With r2SCAN, we obtain for an In atom (with a share of the trapped electrons; neighbours O at 2.11, 2.18, 2.19 and 2.39 Å; nearest metal In at 2.72 Å; 3.56 Å from the defect) at interstitial H (charge -1; as a hydroxyl; nearest metals Ga at 2.4 Å, Zn at 2.6 Å, In at 2.8 Å, Zn at 3.3 Å and Zn at 3.4 Å) in amorphous InGaZnO4 of low density (4.75 g/cm³) (remark: not checked against measurements; a learned potential made the glass; metals trap two of the electrons, and in HSE06 such forms are almost never as stable as charge +1; includes a lasting rearrangement of the glass; without the cell's charged background, about 0.2 eV higher per unit of positive charge; with the core hole its sign may differ) an In 1s XPS binding energy shift (initial-state approximation) referenced to the mean of all In sites in the defect-free film of -0.05 eV and an initial-state contribution to the In 1s binding energy shift, referenced to the same atom with no defect present of 0.34 eV.